Calculated properties

Formula; Symmetry; Theory; Strongest infrared line [cm-1]; Strongest infrared line's intensity [km/mol]; Total infrared intensity [km/mol]; Highest polar longitudinal frequency [cm-1]
AgCuGa2Te2Se2; C2; r²SCAN+rVV10 and r²SCAN; 219; 226; 1159; 243
orthorhombic BaSn2O3; Cmcm; DFT (r2SCAN); 591; 1302; 4589; 679
MnF3; C2/c; r²SCAN+U and HSE06; 523; 431; 1578; 718
orthorhombic LiScGeO4; Pnma; DFT (r2SCAN); 352; 839; 5354; 868
tetragonal Ba2Ca2SbAsO; I4mm; r²SCAN+rVV10 and r²SCAN; 288; 1500; 3508; 343
AgSbO(SeO3)2; Cmcm; r²SCAN+rVV10 and r²SCAN; 724; 1968; 7625; 879
tetragonal KMnP; P4/nmm; r²SCAN and HSE06; 269; 546; 691; 319
cubic Ca4As2Te; Fd-3m; r²SCAN+rVV10 and r²SCAN; 199; 1660; 1778; 252
cubic cesium sodium yttrium chloride; Fm-3m; r²SCAN+rVV10 and r²SCAN; 276; 934; 1461; 314
monoclinic BaAg2SnSe2S2; C2; r²SCAN+rVV10 and r²SCAN; 344; 300; 1570; 361
MgInAlSe4; I-4; r²SCAN+rVV10 and r²SCAN; 370; 564; 1881; 392
rhombohedral bismuth magnesium titanate; R3; DFT (r2SCAN); 327; 2581; 11817; 711
monoclinic thallium carbonate; C2/m; r²SCAN+rVV10 and r²SCAN; 1349; 2011; 4718; 1457
tetragonal Rb2PdH4; P4_2/mnm; DFT (r2SCAN); 1520; 1697; 3883; 1588
cubic ZnCo2Se4; Fd-3m; DFT (r2SCAN); 206; 72.9; 185; 304
Ba2Cu2SeSF2; P4mm; DFT (r2SCAN); 124; 479; 2023; 365